Calculated properties

wurtzite Al₀.₆₇Sc₀.₃₃N in which Hf replaces 4.17% of the cations and C replaces 4.17% of the anions (stress-free, one Al₃₀Sc₁₆Hf₂C₂N₄₆ SQS, most favourable unconstrained ferroelectric reversal path identified in a cell of 48 f.u.) was studied in r2SCAN+rVV10, where its volume per cation at the transition state equals 23.28 Å^3, its c/a ratio at the transition state equals 1.432 and its computed energy band gap (at the transition state) equals 1.98 eV. Within r2SCAN+rVV10, the etch step (*O)2SiF2 + HF(g) + NH3(g) → (*O)SiF3 + *OH + NH3(g) (HF breaking the Si-O back bond, with NH3 as the proton's relay; once the site has reacted with 1 HF) on a-SiO₂ (1.4 free OH nm⁻²) (1.45 nm² slab cell, reaction at the Si with starting bonds of 1.58 and 1.58 Å to F and 1.59 and 1.60 Å to O, of which the 1.60 Å one is cleaved) (remark: not checked against measurements; a better way to the gas may need less; one patch of a glass that a learned potential made; one site of one small amorphous model; the surface is metastable, as it has a lower form) is found to have a desorption energy E_des of the volatile product of 0.70 eV. A C atom (in C3H9Si; bonded to 3 H and Si; one of 3 alike) of reacted SiMe3Cl (split into C3H9Si (on O) and Cl (on La)) on hydroxylated hexagonal La₂O₃(0001) (10.0 OH/nm²) (surface coverage 0.83 nm⁻²) was studied in r2SCAN on r2SCAN+rVV10 geometries (remark: one of several forms of this termination; the surface is metastable, as it has a lower form; other products may be lower; a little less sure, as it converged slowly), where its QTAIM charge of C in the presence of the core hole, including the hole's charge equals -1.39 e and its adsorbate's uptake of Bader electrons in response to core ionisation (overstates the charge transfer) equals 0.11. A Zn atom (neighbours O at 1.93, 2.01 and 2.06 Å; H at 1.89 Å; nearest metal In at 2.79 Å; 1.77 Å from the defect) at an O vacancy holding one H (charge 0; as H on metal; the missing O was bonded to 3 In and 1 Zn; nearest metals Zn at 1.8 Å, In at 1.9 Å, In at 2.3 Å, In at 2.3 Å and Ga at 3.5 Å) in InGaZnO₄ with an amorphous structure was studied in r²SCAN (remark: not checked against measurements; a learned potential made the glass; it may ionize in a larger cell; the isotropic part lacks core polarization; this form is never the stable one in HSE06), where its ⁶⁷Zn isotropic hf coupling equals 108 MHz, its smallest-magnitude principal value of the ⁶⁷Zn hyperfine tensor equals 101 MHz, its ⁶⁷Zn hyperfine coupling Ayy (intermediate-magnitude principal value) equals 104 MHz and its principal ⁶⁷Zn HFCC (largest in magnitude) equals 118 MHz. a dangling bond of O3≡Si• type near the SiO₂/Si₀.₇₅Ge₀.₂₅(001) interface (Si₀.₇₅Ge₀.₂₅ strained to Si) (3.6 Å into the amorphous SiO2 from interface 2, total charge 0, reaction: Si-H + H2S → Si-SH + H2) was studied in r2SCAN+rVV10 + transition-state theory with a kT/h prefactor (remark: one path at one site in one model; not checked against measurements), where its log10 of the ZPE-corrected forward rate constant in s⁻¹ at 125 °C equals -7.4 and its log10 of the ZPE-corrected forward rate constant in s⁻¹ at 400 °C equals 1.2. Within ωB97M-V//ωB97X-D3(BJ), the gas-phase dissociation BCl2(hmds)⁻ → BCl(hmds)⁻ (rearranged) + Cl (hmds: bis(trimethylsilyl)amido) (remark: not checked against measurements; the ion is at best metastable; a dipole-bound anion wouldn't show in this basis) is found to have a 0 K dissociation energy of 2.74 eV. the reactant complex of the gas-phase ligand exchange Al(CH3)F2 + Al(CH3)3 → Al(CH3)2F + Al(CH3)2F (singlet) was studied in PBE0-D3(BJ)//ωB97X-D3(BJ) (remark: not checked against measurements), where its enthalpy at 298 K with respect to the infinitely separated reactants equals -97.0 kJ/mol. N diffusion along the Σ5 (210)[001] symmetric tilt grain boundary in bcc Mo was studied in r²SCAN (remark: this method missed its lab check; may depend on the cell's width), where its N_i migration barrier, [001] direction equals 0.95 eV. dissociation of adsorbed SiH₂Cl₂ into SiHCl₂* and H* on Si-terminated NbSi₂(101̄2) bearing 3.9 N(CH₃)₂ per nm² (simulation cell of 1.53 nm² in the surface plane) was studied in harmonic transition-state theory on r2SCAN+rVV10//rev-vdW-DF2 (remark: the same calculation in rev-vdW-DF2 missed its lab check on clean surfaces' barriers; the surface itself rearranges; the layer rearranges into a higher form than its reference, and a lower one may exist; getting through the layer probably has a higher barrier), where its log10 of the reverse rate constant in s⁻¹ at 300 °C, per site at unit coverages equals 10.1 and its common logarithm of the reaction probability per surface collision from the gas phase at 300 °C, layer blocking not included equals -2.0. A Ga atom (bonded to 5 O; 2.50 Å from the defect) at two interstitial H from a split H2 (charge 0; as one H on metal and a hydroxyl; the metals nearest to either H are In at 1.7 Å, Ga at 2.5 Å, In at 2.7 Å, In at 2.8 Å and In at 3.0 Å) in amorphous indium-gallium oxide (2:1 In:Ga) was studied in LAK on r2SCAN geometries (remark: such values missed their lab check; a learned potential made the glass), where its ⁷¹Ga quadrupole coupling constant (C_Q) equals 18.7 MHz. an isolated Sb adatom on clean, distorted cubic TaN(100) was studied in r2SCAN+rVV10 (remark: this method missed its lab check on barriers; the slab's magnetism may be an artefact; a soft, vacancy-free slab, unlike the real crystal), where its lowest-barrier direction's hop activation energy equals 0.340 eV. Within r2SCAN+rVV10//rev-vdW-DF2, an overlayer of CH₃O on Al-terminated NiAl(100) (simulation cell of 1.0 nm² in the surface plane) (remark: not checked against measurements) is found to have an adlayer formation energy per adsorbate at 1.0 nm⁻², from CH₄(g), H₂O(g) and H₂(g) of -0.84 eV, an adlayer formation energy per adsorbate at 4.0 nm⁻², from CH₄(g), H₂O(g) and H₂(g) of -0.74 eV, an adlayer formation energy per adsorbate at 6.0 nm⁻², from CH₄(g), H₂O(g) and H₂(g) of -0.71 eV, an adlayer formation energy per adsorbate at 7.0 nm⁻², from CH₄(g), H₂O(g) and H₂(g) of -0.66 eV, an adlayer formation energy per adsorbate at 8.0 nm⁻², from CH₄(g), H₂O(g) and H₂(g) of -0.60 eV and an adlayer formation energy per adsorbate at 9.0 nm⁻², from CH₄(g), H₂O(g) and H₂(g) of -0.54 eV.